DFT results

C28H12F4N4O2S2 (space group P-1, no. 2) (at 3 gigapascals) was studied in DFT (LDA) (remark: doubtful: the gap is so narrow that the bands may be inverted), where its CBM effective mass equals 1.36 m₀. HfZrTi6Ge4 (space group Amm2, no. 38) was studied in PET-OMat-S (machine-learned potential), where its cell volume per atom equals 17.2 Å³ per atom.